| Crystal | Space group | Method | Result |
|---|---|---|---|
| Pd6SnTeS | I4mm | r²SCAN | mean atomic volume 17.6 Å^3/atom |
| HfTiCoNi | F-43m | r²SCAN | 3d-projected electron count per Ni site in the occupied bands 8.8; nickel 3d band centre (filled states only, Fermi level at zero) -2.43 eV |
| Ca7Rh20B14 | Fmmm, orthorhombic | r²SCAN | interband part of Im ε(ω) at a photon energy of 0.5 eV 50; interband part of Im ε(ω) at a photon energy of 0.75 eV 28; interband part of Im ε(ω) at a photon energy of 1 eV 32; interband part of Im ε(ω) at a photon energy of 1.25 eV 25; interband part of Im ε(ω) at a photon energy of 1.5 eV 20; interband part of Im ε(ω) at a photon energy of 2 eV 17 |
| Eu5Cd2Sb5F | Cmcm, orthorhombic | r²SCAN+rVV10 | 5d-projected electron count per Eu site in the occupied bands 1.5; europium 5d band centre (filled states only, Fermi level at zero) -3.59 eV; 4f-projected electron count per Eu site in the occupied bands 6.9; europium 4f band centre (filled states only, Fermi level at zero) -0.33 eV; 4d-projected electron count per Cd site in the occupied bands 9.9; cadmium 4d band centre (filled states only, Fermi level at zero) -9.55 eV |
| Rb4PoO | Cmcm, orthorhombic | r²SCAN+rVV10 shifted to the HSE06 gap | n(0) 1.96; high-frequency dielectric constant 3.85; n at 589 nm 2.12; birefringence Δn at long wavelengths 0.069; 589 nm birefringence 0.101; direct-transition absorption onset at α = 1 × 10⁴ cm⁻¹ 2.02 eV |
| lithium tantalate (LiTaO3) | P-1, triclinic | r²SCAN shifted to the HSE06 gap | direct-transition absorption onset at α = 1 × 10⁴ cm⁻¹ 5.98 eV; calculated offset of the absorption onset above the band gap 0.07 eV; direct-transition absorption onset at α = 10 × 10⁴ cm⁻¹ 6.18 eV; direct optical absorption coefficient α at λ = 589 nm 0.00 per μm; ideal solar conversion efficiency of a 0.5 micron thick PV cell without phonon-assisted absorption 0.0 % |
| Cs2VIBr5 | I4mm, tetragonal | HSE06 | magnitude of the largest V magnetic moment within atomic spheres 1.06 Bohr magnetons |
| CuAl | Cmcm | r²SCAN | optical reflectivity R at 450 nm 61 %; optical reflectivity R at 550 nm 62 %; optical reflectivity R at 633 nm 65 %; optical reflectivity R at 650 nm 66 % |